DFT-LDA run on zincblende beryllium telluride finished: hole mass (harmonic mean over directions) = 0.271 m_e
PET-OMat-S (machine-learned potential) run on Cs2MoI3Br3 [P-3m1], (0001) plane strained biaxially by +2%, remaining dimensions unchanged finished: energy relative to the unstrained cell = 2.246 meV/atom, mean in-plane stress, positive in tension = 0.394 GPa
MACE-MPA-0 (machine-learned potential) run on Rh2CoPtAl4 [R-3m] finished: elastic constant C44 = 59.16 GPa, Poisson's ratio (Hill average) = 0.345, longitudinal speed of sound in a polycrystal = 5.683 km/s, transverse speed of sound in a polycrystal = 2.764 km/s, elastic Debye temperature = 389.6 K
DFT-LDA run on NbNi2Al5 [I4/mmm] (remark: doubtful: it includes the strain energy of another functional's geometry) finished: energy of formation = -0.6 eV/atom
r2SCAN+D3(BJ) run on Sb2Sc2Se3Te3 [R3m], under biaxial strain of -0.5% in the (0001) plane finished: calculated smallest direct gap = 0.781 eV
DFT (PBEsol) run on Pb3FeNb2O9 [P-3m1], at the lattice parameters of Ba3FeNb2O9 finished: density of states within about 0.4 eV of the Fermi level = 0.209 states/eV per atom, spin polarisation near the Fermi level = -89.54 %, largest spin moment on one atom = 3.616 μB
DFT (PBEsol) run on RhCo [Pm-3m] finished: net moment = 1.5 μB/atom
r2SCAN+rVV10 run on CoZr4N5 [I4/m] (remark: not the ground state) finished: density of states within about 0.2 eV of the Fermi level = 0.224 states/eV per atom, spin polarisation near the Fermi level = 0.60 %, largest spin moment on one atom = 2.126 μB
DFT-LDA run on LiAg2PCl6 [R3] finished: calculated smallest direct gap = 2.754 eV
r2SCAN+rVV10 run on nickel phosphorus trisulfide [C2/m], +3% strain along [100], no Poisson relaxation finished: mean electron mass = 1.83 m_e
r2SCAN meta-GGA run on Sc3AuO6 [P-1] finished: mean electron mass = 1.72 m_e
vdW-DF2 run on MnIr2Ge [Fm-3m] finished: largest spin moment on one atom = 3.635 μB